ordered Mg₁.₅Zn₀.₅GeO₄ in Cm, no. 8 was studied in r2SCAN (remark: doubtful), where its harmonic mean of the directional hole effective masses equals 2.177 m_e.
LaTi₂Si₂C in P4/mmm, no. 123 was studied in PBEsol, where its elastic constant C33 equals 239.7 GPa, its elastic constant C44 equals 93.77 GPa, its Poisson's ratio νH in the Hill approximation equals 0.213, its longitudinal sound velocity vl (polycrystalline) equals 7.273 km/s, its polycrystalline transverse sound velocity equals 4.391 km/s and its ΘD (elastic) equals 567.8 K.
Within HSE06, Cs₂PbBr₄ in C2/m, no. 12 (+2% biaxial strain in the (010) plane, other dimensions held) is found to have a computed smallest valence-to-conduction band gap at the same k-point of 3.934 eV.
Within r2SCAN, Na₂BeGeSe₃S in P1, no. 1 (+1.5% biaxial strain in the (001) plane, other dimensions held) (remark: without LO-TO splitting) is found to have a highest optical phonon frequency at Γ of 508 cm⁻¹.
ordered Al₀.₅Ga₀.₅P₀.₂₅As₀.₂₅Sb₀.₅ in Amm2, no. 38 was studied in r2SCAN, where its mean nearest-neighbour (NN) distance of aluminum for a coordination number of 4 equals 2.542 Å.
Within LDA, ordered Sn₀.₂₅Ge₀.₃₇₅Si₀.₃₇₅ in Amm2, no. 38 is found to have a V/N of 23.9 Å3/atom.
Sc2Ru2Al in Immm was studied in HSE06 (remark: without LO-TO splitting), where its highest optical phonon frequency at Γ equals 362 cm⁻¹.
Within BLYP, CuAgAl₂O₄ in I4̄, no. 82 is found to have a formation energy of -2.11 eV atom⁻¹.
Mg₂HgI₄ in R3̄m, no. 166 was studied in rVV10, where its formation energy equals -1.17 eV atom⁻¹.
MgTe in R-3m was studied in DSH, where its computed band-gap energy equals 3.42 eV. In the lab, MgTe (phase not stated) shows a band gap of 3.49 eV.
Within HSE06, In₂AlPAs₂ in P3m1, no. 156 (remark: doubtful: it includes the strain energy of another functional's geometry) is found to have a formation energy of -0.43 eV atom⁻¹.
Within r²SCAN+SOC, KNiF₂Cl₂ in P4/mmm, no. 123 (on the lattice of KTiF2Cl2) is found to have a DOS within ~0.2 eV of EF of 0.238 states/eV per atom.
Within r2SCAN, Ba₂CrNbSO₅ in I4mm, no. 107 (remark: not the ground state; doubtful: the cell and its end members may not have kept one structure) is found to have a mixing energy relative to Ba₂CrNbO₆ and Ba₂CrNbS₆ in the Fm3̄m structure of 144.3 meV/atom.
Rh₂Cu₃ in I4/mmm, no. 139 (at 8 GPa) was studied in optB88-vdW, where its DOS within ~0.2 eV of EF equals 1.312 states/eV per atom, its DOS spin polarization near EF equals -8.66 % and its maximum local spin moment equals 0.213 μB.
KLaO2 in R-3m (at 7.5 GPa) was studied in PBEsol, where its computed smallest valence-to-conduction band gap at the same k-point equals 3.487 eV.
4H-Ag in P63/mmc (+2% biaxial strain in the (0001) plane, other dimensions held) was studied in MN12-SX, where its DOS within ~0.2 eV of EF equals 0.248 states/eV per atom and its mean carrier speed at the Fermi energy equals 15.42 10⁵ m/s.